Calculated properties

Q: What does r2SCAN give for NbGa4O8(10-1) (C2/m) (O termination above Ga, O and Ga)?
A: The out-of-plane displacement of outer oxygen atoms (positive away from the slab centre) is -0.15 Å.

Task: estimate the r2SCAN result for BiEu2S4(001) (Pnma) (S termination above S and Eu).
Answer: out-of-plane displacement of outer sulfur atoms (positive away from the slab centre) 0.03 Å